DFT results

Formula  Symmetry  Case  Method  Remark  Result
K3ZrS3  C2/m  -  r2SCAN+rVV10 shifted to the HSE06 gap  -  direct absorption coefficient at 589 nm 3.5 per μm
Ba2Rh  C2/m  -  r2SCAN+rVV10  -  Vzz(Rh) -6.03 ×10²¹ V/m²; ηQ(Rh) 0.32
non-crystalline Ge7Te87Se6  -  -  r2SCAN with HSE06's shift  -  calculated Tauc optical gap 0.667 eV
Ge2As2Te5  P-3m1  p-type carriers  HSE06 + SOC  -  maximum S²σ/τ at 900 K 97 ×10¹⁰ W/(m K² s)
LaAuSb2  P4/nmm  on the r2SCAN+rVV10 structure  RPA  -  K0 78 GPa
rutile HfO2  P42/mnm  nitrogen on the oxygen site, in the growth regime where the defect forms most readily  r2SCAN with HSE06 band edges  further charges may be stable  midgap formation energy 1.53 eV
Mn2Pd6Au  Fmmm  -  r²SCAN  -  Vzz(Au) -7.34 ×10²¹ V/m²; ηQ(Au) 0.15
Ti5Rh4Pt  P4/mmm  -  r²SCAN  -  Vzz(Pt) -6.43 ×10²¹ V/m²; ηQ(Pt) 0.00
Bi2Ge3Te6  R3m  -  HSE06 + SOC  -  S (undoped, 900 K) -22 uV/K
V2O3(SeO4)2  C2/c  silicon on the vanadium site, at the chemical potentials of the host's decomposition phases  r2SCAN with HSE06 band edges  -  E_form at the VBM (q = +3) -1.35 eV; E_form at the VBM (q = +2) -0.86 eV; E_form at the VBM (q = 0) 2.75 eV; E_form at the VBM (q = -1) 5.78 eV
Y2HfPt4Ga3  P-4m2  -  r²SCAN  -  Vzz(Hf) 3.32 ×10²¹ V/m²; modulus of the hafnium nuclear quadrupole coupling e²Qq/h 271 MHz; maximum hafnium nuclear quadrupole resonance (NQR) frequency 58.0 MHz
non-crystalline Si42.86N57.14 (at.%)  -  carbon interstitial, ⟨…⟩ over sites  HSE06  this method failed its lab check in oxides; a learned potential made the glass  charge-state transition level (+2/+1) referenced to the VBM 1.15 eV; charge-state transition level (+2/+1) under the CBM 3.06 eV; charge-state transition level (+1/0) referenced to the VBM 1.32 eV; charge-state transition level (+1/0) under the CBM 2.89 eV; charge-state transition level (0/-1) referenced to the VBM 2.75 eV; charge-state transition level (0/-1) under the CBM 1.46 eV
Y2IrCuGa4  Amm2  193Ir Mössbauer spectrum  r²SCAN  -  quadrupolar splitting for Ir 1.96 mm/s; Vzz(Ir) 12.5 ×10²¹ V/m²; ηQ(Ir) 0.32
Rh14IrZn  Amm2  193Ir nuclear gamma resonance (NGR) spectrum  r²SCAN  -  quadrupolar splitting for Ir -0.83 mm/s; Vzz(Ir) -5.33 ×10²¹ V/m²; ηQ(Ir) 0.23
SrB12H12  P31c  300 K  r²SCAN  -  lattice thermal conductivity (kL) 1.7 W/m-K; isotope-pure lattice thermal conductivity (LTC) 1.7 W/m-K; κ_lat (grain size 100 nm) 1.4 W/m-K; lattice thermal diffusivity αL 1.1 mm²/s; mode-heat-capacity-weighted average anharmonic linewidth as a percentage of frequency 1.0
Sc5Ir4Si10  P4/mbm  193Ir nuclear gamma resonance (NGR) spectrum  r²SCAN  -  quadrupolar splitting for Ir -1.50 mm/s; Vzz(Ir) -9.60 ×10²¹ V/m²; ηQ(Ir) 0.28
Li  Im-3m  -  rVV10  -  second-order elastic constant C33 15.4 GPa
Cr2MnAl  F-43m  -  r²SCAN  -  energy above the convex hull 54 meV/atom; cohesive energy per atom 3.56 eV/atom; DOS at EF 0.43 per eV per atom; unrenormalized Sommerfeld coefficient γ0 4.08 mJ/(mol K²); ρ 5.46 g/cc
Li8PbO6  R-3  lead self-interstitial  r2SCAN with HSE06 band edges  -  E_ZPL (electron capture, initial charge +4) 2.35 eV; relaxation energy for electron capture in charge state +4 1.15 eV; mean phonon energy of the q → q − 1 electron-capture transition with q = +4 47 meV; HR factor S, lower limit (e⁻ capture, charge state +4) 24.6; classical CC-diagram barrier to nonradiative electron trapping by a defect of charge +4 0.31 eV; peak photon energy emitted if electron capture by the +4 charge state is radiative 1.20 eV
tetragonal Sr3Ti2O7(001)/monoclinic Bi2Se3O10(100) interface  -  -  r2SCAN+rVV10 with HSE06 band edges  this method missed its lab check  Ec(Sr3Ti2O7) - Ec(Bi2Se3O10) 0.20 eV
Sr3AcFe2O8  Amm2  -  r2SCAN+U  -  Sr RMS displacement per axis at 0 K 0.039 Å; Fe RMS displacement per axis at 0 K 0.036 Å; Ac RMS displacement per axis at 0 K 0.029 Å; O RMS displacement per axis at 0 K 0.060 Å
Ba6MgZn  I4/mmm  -  r²SCAN  -  modulus of the zinc nuclear quadrupole coupling e²Qq/h 4.27 MHz; maximum zinc nuclear quadrupole resonance (NQR) frequency 1.25 MHz
MgIn5  Cmmm  -  r²SCAN  -  energy above the convex hull 26 meV/atom
SrZnSi  P63/mmc  mobile electrons  r2SCAN + SOC  The undoped crystal's own electrons and holes change the coefficient by 10 μV/K or more up to 10²¹ per cm³ at 300 K, up to 10²¹ at 600 K and up to 10²¹ at 900 K, and the second set's often at heavier doping and lower temperature too. Those values hang on the overlap, and on giving electrons and holes the same relaxation time. r2SCAN can close a real gap. HSE06 gives these bands no gap  Seebeck coefficient (1e+18 cm⁻³ doping, 900 K) -7 uV/K; Seebeck coefficient (1e+19 cm⁻³ doping, 900 K) -8 uV/K
PtAuZn2  Cmmm  197Au nuclear gamma resonance (NGR) spectrum  r²SCAN  -  quadrupolar splitting for Au -1.93 mm/s; Vzz(Au) -17.4 ×10²¹ V/m²; ηQ(Au) 0.52
UB2O6  C2/c  at 300 K  r2SCAN+rVV10  -  median relaxation time of heat-carrying phonons along the highest-κ direction 1.6 ps
Sr2SnS4  Ama2  Mn on Sn's site, in the growth that favours it most  r2SCAN+rVV10 with HSE06 band edges  further charges may be stable  midgap formation energy 1.33 eV
C3H12NNaO8P2  P-1  S on O's site, site 2i at 0.36 0.3 0.97, in equilibrium with the phases into which the crystal would decompose  r2SCAN+rVV10 with HSE06 band edges  further charges may be stable  midgap formation energy 0.41 eV
2D heterostructure WTeSe/BiTeI  -  -  HSE06 with a spin-orbit shift  unreliable, as it has next to no gap  calculated energy gap of BiTeI 0.974 eV; calculated energy gap of WTeSe 1.493 eV
CoAu2Sn4  C2/m  -  r²SCAN  -  modulus of the gold nuclear quadrupole coupling e²Qq/h 257 MHz; maximum gold nuclear quadrupole resonance (NQR) frequency 131 MHz
monoclinic Bi2In4S9(001)/tetragonal Ga2AsP(100) [zincblende (110)] interface  -  -  r2SCAN+rVV10 with HSE06 band edges  this method missed its lab check  Ec(Bi2In4S9) - Ec(Ga2AsP) -0.57 eV
antiperovskite Mg3BiN  -  bismuth self-interstitial  r2SCAN with HSE06 band edges  further charges may be stable  E_ZPL (electron capture, initial charge 0) 0.68 eV; relaxation energy for electron capture in charge state 0 0.22 eV; mean phonon energy of the q → q − 1 electron-capture transition with q = 0 25 meV; peak photon energy emitted if electron capture by the 0 charge state is radiative 0.46 eV; emission FWHM at 300 K for electron capture in charge state 0 0.26 eV